Calculated properties

Crystal; Symmetry; Method; Result
triclinic NaCeSn₂Cl₈; P1̄, no. 2; r2SCAN+U; total magnetic moment per atom 0.08 Bohr magnetons per atom
Mg3In2Ga2; C2/m; r²SCAN; "abs. cross section per particle volume (small sphere in water, 400–700 nm) 5.2 μm²/μm³; abs. cross section per particle volume (small sphere in water, 700–1350 nm) 1.4 μm²/μm³"
orthorhombic Y₅O₄F₇; Aea2, no. 41; r²SCAN; "m*_h,∥c 0.75 m₀; a-axis hole effective mass 16 m₀"
trigonal YAgNiF₆; P3̄1c, no. 163; r2SCAN+U; "electron eff. mass (ab plane) 0.58 m₀; m_e* along c 0.60 m₀"
cubic Rb₂CaHgF₆; Fm3̄m, no. 225; r²SCAN; average electron effective mass 0.72 m₀
monoclinic MgV₂(PO₄)₂; C2/c, no. 15; r2SCAN+U; average electron effective mass 1.30 m₀
La2RhIrP2O2; P-4m2; r²SCAN; "abs. cross section per particle volume (small sphere in water, 400–700 nm) 11 μm²/μm³; abs. cross section per particle volume (small sphere in water, 700–1350 nm) 9.2 μm²/μm³"
cubic TiVRuAl; F4̄3m, no. 216; r²SCAN; "L* value 76; a* -1; CIE b* -8; CIELAB chroma C* 8"